Simulation summary

| Formula | Space group | Case | Theory | Energy relative to the unstrained cell [meV/atom] | Mean in-plane stress, positive in tension [GPa] |
|---|---|---|---|---|---|
| Nb4SSe7 | P3m1 | -2% (0001) biaxial strain | PBE+D3(BJ) | 11.12 | -4.138 |
| NiAl2In | P2/m | -1.2% biaxial strain in the (001) plane | PET-OMAD-S (machine-learned potential) | 1.822 | -1.489 |